formula; symmetry; theory; E_form [eV per atom]
La4O4S3; Amm2; HSE06; -3.03